DFT results

With r2SCAN+rVV10, we obtain for the ligand transfer F* + AlCl(CH3)2 → Cl* + AlF(CH3)2, which hands Cl to a top Ga atom (originally bonded to 5 F) on GaF3(01-12) at its fivefold site (2.01 nm² cell) (remark: the ligand ends on another atom) a Cl-Ga distance in the product between the atoms that were meant to bond of 3.86 Å.